crystal, case, method, remark, result
"β-Si3N4(0001), surface coverage 6.0 NH2 nm⁻² and 6.0 NH nm⁻²", "reaction N-H* + Mn(EtCp)2 → N-Mn(EtCp)* + EtCpH (first ligand exchange), A = 1.50 nm² per surface cell", r²SCAN+rVV10, -, "zero-point vibrational energy (ZPVE) correction to the barrier height, measured from the adsorbed state -0.18 eV"
amorphous SiO2 with 4.1 OH per nm², "reaction O-H* + O-SiF3* → (O)2SiF2* + HF (later ligand exchange; following O-H* + SiF4 → O-SiF3* + HF; the grafted Si is bonded to one O of the surface), 1.45 nm² cell", r²SCAN+rVV10, one patch of a glass that a learned potential made, ZPE correction to the barrier -0.05 eV; difference in zero-point energy between the separated products and the reactant state (products minus reactant) -0.09 eV
bare anatase TiO2(001), "etch step *TiCl + HCl(g) → *TiCl-Cl + H (on 1 O) (HCl splitting its H-Cl bond; once the site has reacted with 1 HCl), 1.28 nm² cell", r²SCAN+rVV10, "the saddle covers only a later part of the step; the surface is metastable, as it has a lower form", ΔZPE of activation from the adsorbed state -0.01 eV; change in zero-point energy from the separated reactants to the transition state 0.00 eV
biaxially strained (−1.5%) clean Si(001)-(2×1), "reaction Bi (adatom) + Si (top layer) → Bi (top layer) + Si (adatom) (an adatom's exchange into the top layer), A = 2.29 nm² per surface cell", r²SCAN+rVV10, a structure isn't fully relaxed; its electronic state is in doubt, ZPE correction to the barrier -0.03 eV
"GaN(10-10), with one NH2 on each top Ga and one H on each top N", "etch step *Ga + *NH2 + HF(g) + NH3(g) → *Ga-F + NH3(g) + NH3(g) (HF turning NH2 into NH3, with NH3 as the proton's relay), 0.99 nm² cell", r²SCAN+rVV10, the saddle covers only a later part of the step, zero-point correction to the activation barrier (from an intermediate) 0.01 eV; vibrational zero-point correction to the saddle-point energy relative to the infinitely separated reactants 0.24 eV
hydroxylated monoclinic HfO2 (-111) with terminal and bridging OH densities of 2.3 and 2.3 nm⁻² respectively, "reaction O-H* + TiF4 → O-TiF3* + HF (first ligand exchange), in-plane supercell area of 1.31 nm²", r²SCAN+rVV10, -, "ΔZPE (adsorbed reactants → transition state) -0.09 eV; ΔE_ZPE of the TS, referenced to infinitely separated reactants -0.03 eV; ZPE correction to the pre-reaction adsorption energy 0.05 eV; reaction zero-point energy change ΔZPE (infinitely separated reactants to infinitely separated products) -0.04 eV"
LiF(100), "ligand transfer F* + HBr → Br* + HF, which hands Br to a top Li atom (originally bonded to 5 F), surface area of 1.18 nm² per cell", r²SCAN+rVV10, the saddle may be that of another motion, ΔZPE of activation from the adsorbed state 0.05 eV; change in zero-point energy from the separated reactants to the transition state 0.09 eV
"amorphous Si2N2O with 1.7 NH2, 3.4 OH and 3.4 NH per nm²", "etch step (*NH)2(*O)SiF + HF(g) + HF(g) → (*NH)(*O)SiF2 + *NH2 + HF(g) (HF breaking the Si-N back bond, with a second HF as the proton's relay), at the Si that starts bonded to F at 1.59, O at 1.64, N at 1.69 and N at 1.71 Å, whose 1.71 Å bond breaks, 1.18 nm² cell", r²SCAN+rVV10, "a proton is already shared or passed in the adsorbed state; one patch of a glass that a learned potential made; one site of one small amorphous model; the saddle covers only a later part of the step; the saddle covers only part of the step; the surface is metastable, as it has a lower form", ZPE correction to E_a (adsorbed state → TS) 0.07 eV
otherwise clean InAs(110), "reaction SH* → S* + H* (decomposition of an adsorbed fragment; the group's H moves to a surface As atom that is three or more bonds from its site, and its S atom bonds to a surface In atom that is two bonds from its site) at two bonded surface atoms (In-SH and As-H), 1.57 nm² cell", r²SCAN+rVV10, -, ZPE correction to the barrier -0.04 eV; difference in zero-point energy between products and reactants (products minus reactants) -0.02 eV
clean GaSb(110), "reaction As(CH3)3(g) → As(CH3)2* + CH3* (dissociative adsorption; As(CH3)2 goes to the Sb atom and CH3 to the Ga atom) at two bonded surface atoms (bare Ga and bare Sb), 1.58 nm² cell", r²SCAN+rVV10, -, "zero-point vibrational energy (ZPVE) correction to the barrier height, measured from the adsorbed state -0.07 eV; ZPE contribution to the saddle-point energy relative to the separated reactants -0.01 eV; ZPE correction to the adsorption energy of the unreacted adsorbed state 0.05 eV"
bare rutile SnO2(110), "reaction Hf(NMe2)4 → Hf(NMe2)3* + NMe2* (dissociative adsorption), A = 1.29 nm² per surface cell", r²SCAN+rVV10, "an electron probably moves on adsorption; charge probably enters the slab's conduction band, so it's sensitive to the k-mesh and method; its electronic state is in doubt; sensitive to the slab's thickness; the saddle covers only a later part of the step; the surface has already gained unpaired spins", "zero-point vibrational energy (ZPVE) correction to the barrier height, measured from the adsorbed state -0.02 eV"
"Ge(111), with one H on each top Ge atom", "etch step (*Ge)GeH2Cl → *GeCl + GeH2(g) (GeH2 leaving), 1.25 nm² cell", r²SCAN+rVV10, the saddle covers only part of the step, ΔZPE for the barrier (transition state minus initial state) -0.06 eV
bare GaP(110), "etch step CF4(g) → CF3 (near the surface, with no covalent bond to it) + F (on 1 Ga) (CF4 breaking its C-F bond), 1.25 nm² cell", r²SCAN+rVV10, -, ΔZPE of activation from the adsorbed state -0.09 eV; change in zero-point energy from the separated reactants to the transition state -0.08 eV; ZPE correction to the adsorption energy before reaction 0.01 eV
adsorbate-free α-Al2O3(0001), "etch step PF3(g) → F (on 1 Al) + PF2 (on 1 Al and 1 O), with the surface's Al-O parted (PF3 breaking its P-F bond), simulation cell of 1.37 nm²", r²SCAN+rVV10, -, "ZPE correction to E_a (adsorbed state → TS) -0.02 eV; vibrational zero-point correction to the saddle-point energy relative to the infinitely separated reactants 0.00 eV; zero-point energy correction to the adsorption energy prior to reaction 0.02 eV; zero-point term in the energy of reaction, referenced to the separated reactants 0.01 eV"
LaF3(0001), "ligand transfer F* + TiBr4 → Br* + TiFBr3, which hands Br to a top La atom (originally bonded to 9 F), 1.33 nm² cell", r²SCAN+rVV10, other bonds change too; the saddle may be that of another motion, ΔZPE of activation from the adsorbed state 0.00 eV; change in zero-point energy from the separated reactants to the transition state 0.02 eV
bare W(110), "reaction AlHMe2 → AlMe2* + H* (dissociative adsorption), 1.13 nm² cell", r²SCAN+rVV10, -, "zero-point vibrational energy (ZPVE) correction to the barrier height, measured from the adsorbed state -0.06 eV; ZPE contribution to the saddle-point energy relative to the separated reactants -0.01 eV; ZPE correction to the adsorption energy of the unreacted adsorbed state 0.05 eV; change in the product's energy relative to the separated reactants on including ZPE 0.03 eV"
hydroxylated bixbyite Y2O3(111) surface with a bridging OH density of 3.1 nm⁻², "reaction O-H* + Y(MeCp)3 → O-Y(MeCp)2* + MeCpH (first ligand exchange), A = 1.94 nm² per surface cell", r²SCAN+rVV10, -, "zero-point vibrational energy (ZPVE) correction to the barrier height, measured from the adsorbed state -0.16 eV; ZPE contribution to the saddle-point energy relative to the separated reactants -0.13 eV; ZPE correction to the adsorption energy of the unreacted adsorbed state 0.03 eV; change in the reaction energy on including ZPE, for separated reactants going to separated products -0.02 eV"
clean (11-20)-oriented InN surface, "reaction NH3(g) → NH2* + H* (dissociative adsorption; NH2 goes to the In atom and H to the N atom) at two bonded surface atoms (bare In and bare N), A = 1.40 nm² per surface cell", r²SCAN+rVV10, -, "zero-point vibrational energy (ZPVE) correction to the barrier height, measured from the adsorbed state -0.16 eV; ZPE contribution to the saddle-point energy relative to the separated reactants -0.04 eV; ZPE correction to the adsorption energy of the unreacted adsorbed state 0.12 eV; change in the product's energy relative to the separated reactants on including ZPE 0.05 eV"
"InP(001)-2×4 mixed-dimer surface, clean", "reaction NH3(g) → NH2* + H* (dissociative adsorption; NH2 goes to the In atom and H to the P atom) at the two atoms of one dimer (bare In and bare P), in-plane supercell area of 2.77 nm²", r²SCAN+rVV10, -, "ΔZPE (adsorbed reactants → transition state) -0.19 eV; ΔE_ZPE of the TS, referenced to infinitely separated reactants -0.10 eV; ZPE correction to the pre-reaction adsorption energy 0.09 eV; ZPE correction to ΔE_r, separated reactants → product -0.06 eV"
"clean Si(001)-2×1, strained by +3.0% in its plane", "reaction C (second layer) + Si (top layer) → C (top layer) + Si (second layer) (direct exchange between the top two layers; the two bonded atoms swap places directly, with no adatom or vacancy to help), 2.51 nm² cell", r²SCAN+rVV10, a bare dimer is flat rather than buckled in some state; a structure isn't fully relaxed; its electronic state is in doubt; on this stretched face a flat dimer may be lower; the reference surface relaxed to a lower form; the surface rearranged as it relaxed, ZPE correction to the barrier -0.01 eV
"fluorinated ZnO(10-10) in the wurtzite structure, 11.9×10¹⁴ F/cm²", "ligand transfer F* + HfCl4 → Cl* + HfFCl3, which hands Cl to a top Zn atom (originally bonded to 4 F and 1 O), surface area of 1.34 nm² per cell", r²SCAN+rVV10, "the saddle may be that of another motion; the surface is metastable, as it has a lower form", ΔZPE of activation from the adsorbed state -0.01 eV; change in zero-point energy from the separated reactants to the transition state 0.02 eV
clean Si(001)-(2×1) apart from the reaction site, "reaction SiH2Cl* → SiHCl* + H* (decomposition of an adsorbed fragment; the group's H moves to a surface Si atom that is three or more bonds from its site, and its Si atom bonds to a surface Si atom that is two bonds from its site) at the two atoms of one dimer (Ge-SiH2Cl and Ge-Cl), A = 2.36 nm² per surface cell", r²SCAN+rVV10, other bonds change too; the reference surface relaxed to a lower form, ZPE correction to the barrier -0.07 eV
clean (001) facet of monoclinic WO3, "reaction WF6 → WF5* + F* (dissociative adsorption), A = 1.08 nm² per surface cell", r²SCAN+rVV10, -, "zero-point vibrational energy (ZPVE) correction to the barrier height, measured from the adsorbed state 0.02 eV; ZPE contribution to the saddle-point energy relative to the separated reactants 0.04 eV; ZPE correction to the adsorption energy of the unreacted adsorbed state 0.02 eV; change in the product's energy relative to the separated reactants on including ZPE 0.03 eV"
clean Si0.75Ge0.25(001)-(2×1) strained to Si (−1.0%), "reaction Pb (adatom) + Si (top layer) → Pb (top layer) + Si (adatom) (an adatom's exchange into the top layer), A = 2.36 nm² per surface cell", r²SCAN+rVV10, a structure isn't fully relaxed; one random arrangement of the alloy, ZPE correction to the barrier -0.02 eV
"Si(111), with one H on each top Si atom", "etch step (*Si)3Si(CH3) + HF(g) → (*Si)2SiF(CH3) + *SiH (HF breaking the Si-Si back bond), 1.15 nm² cell", r²SCAN+rVV10, -, "ZPE correction to E_a (adsorbed state → TS) -0.10 eV; vibrational zero-point correction to the saddle-point energy relative to the infinitely separated reactants -0.07 eV; zero-point energy correction to the adsorption energy prior to reaction 0.03 eV; zero-point term in the energy of reaction, referenced to the separated reactants 0.04 eV"
clean (110) surface of Ta, "reaction Hf(NMe2)4 → Hf(NMe2)3* + NMe2* (dissociative adsorption), A = 1.23 nm² per surface cell", r²SCAN+rVV10, -, "zero-point vibrational energy (ZPVE) correction to the barrier height, measured from the adsorbed state -0.04 eV; ZPE contribution to the saddle-point energy relative to the separated reactants -0.08 eV; ZPE correction to the adsorption energy of the unreacted adsorbed state -0.04 eV; change in the product's energy relative to the separated reactants on including ZPE -0.07 eV"
"H/Ge(001)-(2×1), H-covered everywhere but the reaction site", "reaction SiCl4(g) → SiCl3* + Cl* (dissociative adsorption; SiCl3 goes to the Ge atom and Cl to the Sn atom) at neighbouring atoms of two dimers in one row (bare Ge and bare Sn), A = 2.56 nm² per surface cell", r²SCAN+rVV10, -, "zero-point vibrational energy (ZPVE) correction to the barrier height, measured from the adsorbed state -0.01 eV; ZPE contribution to the saddle-point energy relative to the separated reactants 0.00 eV; ZPE correction to the adsorption energy of the unreacted adsorbed state 0.01 eV; change in the product's energy relative to the separated reactants on including ZPE 0.02 eV"
otherwise H-covered AlN(0001)-2×2 with N adatoms, "reaction SiH3* + H* → SiH4(g) (recombinative desorption) at an adatom and the nearest rest atom (N-SiH3 and Al-H), 1.00 nm² cell", r²SCAN+rVV10, -, ZPE correction to the barrier -0.01 eV; difference in zero-point energy between the separated products and the reactant state (products minus reactant) -0.04 eV
"fluorinated bixbyite In2O3(111), F areal density 3.4 × 10¹⁴ cm⁻²", "ligand transfer F* + Zn(CH3)2 → CH3* + ZnF(CH3), which hands CH3 to a top In atom (originally bonded to 3 O and 3 F), surface area of 1.78 nm² per cell", r²SCAN+rVV10, the reagent may bind far more strongly at the surface's O, ΔZPE of activation from the adsorbed state -0.01 eV; ZPE correction to the adsorption energy before reaction 0.04 eV
Ru(10-10) with its terrace covered by 4.4 F per nm², "etch step *RuF2 + *F → RuF3(g) (the Ru is an adatom, and takes F from the terrace), surface area of 0.92 nm² per cell", r²SCAN+rVV10, its electronic state is in doubt; r2SCAN+rVV10's magnetism here may be an artefact, ΔZPE of the barrier -0.01 eV
clean (001)-oriented slab of monoclinic ZrO2, "etch step CH3Cl(g) → CH3 (on 1 O) + Cl (on 2 Zr) (CH3Cl breaking its C-Cl bond), surface area of 1.07 nm² per cell", r²SCAN+rVV10, "the surface is metastable, as it has a lower form", "ΔZPE of activation from the adsorbed state -0.07 eV; change in zero-point energy from the separated reactants to the transition state -0.02 eV; ZPE correction to the adsorption energy before reaction 0.05 eV; zero-point correction to ΔE_r, infinitely separated reactants to product 0.07 eV"
clean (110) facet of In0.5Ga0.5As, "etch step *AsH + HBr(g) → Br (on 1 In) + *AsH-H (HBr splitting its H-Br bond; once the site has reacted with 1 HBr), simulation cell of 1.46 nm²", r²SCAN+rVV10, the alloy is an ordered stand-in, "ZPE correction to E_a (adsorbed state → TS) -0.07 eV; vibrational zero-point correction to the saddle-point energy relative to the infinitely separated reactants -0.06 eV; zero-point energy correction to the adsorption energy prior to reaction 0.01 eV; zero-point term in the energy of reaction, referenced to the separated reactants 0.05 eV"